First-principles data

clean W(110), reaction Hf(MeCp)2Me(OMe) → Hf(MeCp)2(OMe)* + Me* (Hf(MeCp)2Me(OMe) = methoxo(methyl)bis(methylcyclopentadienyl)hafnium) at a full inhibitor layer of acetic acid (bound by AcOH → C2H3O2* + ½ H2; 7.4 per nm²), lateral cell area: 1.48 nm² by r2SCAN+rVV10 (remark: not checked against measurements; from a constrained structure, not a true saddle) → transition-state energy referenced to the reactants at infinite separation 6.66 eV, reaction barrier from the adsorbed state 7.31 eV, ΔE‡ shift of the TS level by the inhibitor (inhibited − uninhibited, best site on each) 9.75 eV
BuNH2 adsorbed on bare θ-TaN(0001), ending in Ta, coverage 1.12 per nm², intact by r2SCAN+rVV10 (remark: the surface is metastable, as it has a lower form) → substrate deformation energy E_def,sub 0.13 eV, deformation energy of the adsorbate 0.08 eV, interaction energy (E_int) of the distorted fragments, adsorbate and surface -1.98 eV, nonlocal dispersion component of E_ads -0.49 eV
MoBr4* → MoBr3* + Br* on Mo(110) precovered with 5.3 I/nm², simulation cell of 1.12 nm² in the surface plane by RPBE//rev-vdW-DF2 (remark: this method puts whole depositions too far uphill; the layer rearranges into a higher form than its reference, and a lower one may exist) → energy change of the surface reaction, each species adsorbed on its own -0.73 eV
HCl-adsorbed β-Ga2O3(010) (rearranged, initially clean, 10.2 molecules/nm²), removal of one surface atom as H2O(g), lateral cell area of 1.37 nm² by RPBE//r2SCAN+rVV10 (remark: not checked against measurements; a rebuilt layer, which a real surface needn't reach; an upper bound) → minimum removal energy over the sites sampled, any ligands coming from the surface -0.16 eV